Computed values

Task: estimate the DFT-r2SCAN result for the (010) surface of W3MoSi8 (space group Cmmm) (3.9 Å film).
Answer: workfunction 4.6 eV

Task: estimate the DFT (LDA) result for NbS2Cl2 (space group C2/m).
Answer: calculated energy band gap 1.2 eV
Experiment gives NbS2Cl2 (C2/m) a band gap of 1.89 eV (single crystal, 298 K, indirect, optical absorption).